crystal	space group	case	functional	calculated maximum gap around the Fermi energy [eV]	calculated gap between the highest occupied and lowest unoccupied levels [eV]
barium sulphate	Pnma, no. 62	neutral point defect Va(O) (site 2 of 3), 48-atom supercell	r2SCAN+D3(BJ)	5.864	5.864